Task: estimate the HSE06 hybrid DFT result for the (001) face of Se3V2 in P-1, #2 (7.8 Å thin film) (remark: not the ground state; doubtful: this k-mesh is coarse for a metal).
Answer: conduction band minimum below the vacuum level 4.77 eV

Task: estimate the DFT (PBEsol) result for the (110) face of Mg3Pb4Se7 in C2/m, #12 (8.0 Å thin film).
Answer: conduction band minimum below the vacuum level 3.27 eV

Q: What does DFT-LDA give for a sheet of VOF3 (vanadyl trifluoride) in Cmc2_1, #36 (2-layer stack)?
A: The conduction band minimum below the vacuum level is 6.58 eV.

Task: estimate the DFT (PBEsol) result for the (11-20) face of Al4InP3Sb2 in R3m, #160 (4.1 Å thin film).
Answer: conduction band minimum below the vacuum level 3.77 eV

Task: estimate the HSE06+D3(BJ) result for a sheet of Mo3S2Se3Te in Cm, #8 (1-layer) (remark: doubtful).
Answer: conduction band minimum below the vacuum level 3.47 eV

Task: estimate the DFT (PBEsol) result for the (100) face of CdO2Sn in P2_1/m, #11 (11.9 Å thin film).
Answer: conduction band minimum below the vacuum level 3.25 eV

Task: estimate the DFT (PBEsol) result for the (001) face of BaMoO4 (barium molybdate(VI)) in P2_1/m, #11 (14.9 Å thin film).
Answer: conduction band minimum below the vacuum level 1.70 eV

Q: What does SCAN+rVV10 give for the (001) face of ZnAs2 (zinc diarsenide) in P4_32_12, #96 (9.7 Å thin film)?
A: The conduction band minimum below the vacuum level is 3.64 eV.

Q: What does r2SCAN meta-GGA give for the (010) face of Al3GaInSb5 in Cm, #8 (4.4 Å thin film)?
A: The conduction band minimum below the vacuum level is 3.65 eV.

Task: estimate the HSEsol result for the (10-10) face of Al2O6PbZr in P-3m1, #164 (9.0 Å thin film).
Answer: conduction band minimum below the vacuum level 2.32 eV

Q: What does DFT-LDA give for a sheet of AlCrSe3 in P2_1/m, #11 (1-layer)?
A: The conduction band minimum below the vacuum level is 5.04 eV.

Task: estimate the HSE06 hybrid DFT result for the (110) face of BaVS3 (barium vanadium trisulfide) in C222_1, #20 (22.9 Å thin film).
Answer: conduction band minimum below the vacuum level 3.10 eV

Q: What does r2SCAN meta-GGA give for a (100) film of BeCN2 (≈9-Å-thick layer, indices in the ordered crystal's lattice basis)?
A: The conduction band minimum below the vacuum level is 1.98 eV.

Task: estimate the mTASK result for the (110) face of cubic zinc dioxide (6.9 Å thin film).
Answer: conduction band minimum below the vacuum level 2.32 eV

Q: What does DFT (PBEsol) give for the (110) surface of LiGaO2 in I-42d (6.3 Å film)?
A: The conduction band minimum below the vacuum level is 3.62 eV.

Task: estimate the r2SCAN meta-GGA result for the (11-20) surface of KBaSb in P63/mmc (8.9 Å film).
Answer: conduction band minimum below the vacuum level 2.35 eV

Q: What does DFT (PBEsol) give for the (11-20) face of Li2Nb2SSe3 in P3m1, #156 (6.9 Å thin film)?
A: The conduction band minimum below the vacuum level is 4.01 eV.

Task: estimate the HISS result for the (100) surface of In2Al3Sb5 in I-4m2 (6.7 Å film).
Answer: conduction band minimum below the vacuum level 4.63 eV

Q: What does SG4 give for the (100) face of Ca2O8Zr3 in C2/m, #12 (15.7 Å thin film)?
A: The conduction band minimum below the vacuum level is 0.72 eV.

Task: estimate the HISS result for a (110) film of BaInO5Ta (slab thickness of about 11 Å, indexed in the ordered cell, Ba atoms nearest the surface replaced with Ra).
Answer: conduction band minimum below the vacuum level 1.82 eV

Q: What does HSE06 hybrid DFT give for the (010) surface of Bi2S2Se in Immm (11.1 Å film)?
A: The conduction band minimum below the vacuum level is 4.02 eV.

Task: estimate the PBE0@PBE result for the (10-10) face of hexagonal cadmium(II) telluride (7.9 Å thin film).
Answer: conduction band minimum below the vacuum level 3.37 eV
As measured, CdTe (F-43m) has an electron affinity of 4.28 eV (p-type).

Task: estimate the DFT-LDA result for a sheet of PtS5SeSn2 (remark: doubtful).
Answer: conduction band minimum below the vacuum level 4.99 eV

Task: estimate the MGGAC result for a sheet of HgPoSe2 in C2/m, #12 (1-layer).
Answer: conduction band minimum below the vacuum level 3.67 eV

Task: estimate the HSE06 hybrid DFT result for the (010) surface of Ag2ClBr in Fmm2 (5.9 Å film).
Answer: conduction band minimum below the vacuum level 3.52 eV

Task: estimate the DFT (PBEsol) result for the (010) face of Ag2S4SnTi in Pmn2_1, #31 (13.1 Å thin film).
Answer: conduction band minimum below the vacuum level 4.51 eV

Task: estimate the HSE06 hybrid DFT result for the (010) face of ClErO3Se in Pnma, #62 (3.5 Å thin film).
Answer: conduction band minimum below the vacuum level 2.96 eV

Q: What does r2SCAN meta-GGA give for a (110) film of Mg2MnS6Sc2 (slab thickness of about 10 Å, indexed in the ordered cell, S atoms nearest the surface replaced with Se)?
A: The conduction band minimum below the vacuum level is 4.07 eV.

Task: estimate the TASK result for the (010) face of AlGa2P2Sb in Cm, #8 (6.0 Å thin film).
Answer: conduction band minimum below the vacuum level 4.58 eV

Q: What does rVV10 give for a sheet of MoSSe in Pmmn, #59 (4-layer stack)?
A: The conduction band minimum below the vacuum level is 4.43 eV.

Q: What does rVV10 give for a sheet of In4S3Se3 in Pm, #6 (1-layer) (remark: doubtful)?
A: The conduction band minimum below the vacuum level is 4.86 eV.

Task: estimate the DFT-LDA result for a sheet of Mo2Se3Te (remark: doubtful).
Answer: conduction band minimum below the vacuum level 4.21 eV